formula; symmetry; theory; result
rhombohedral Na₂PbCdCl₆; R3; HSE06; calculated energy gap 4.57 eV
orthorhombic Ba₃La; Pmm2; mBEEF; formation energy per atom 0.19 eV atom⁻¹
tetragonal NbMoIr₂Al₄; P4̄m2; HSE12s; calculated energy gap 0.00 eV
TaAu; Cmcm; HSE06; calculated energy gap 0.00 eV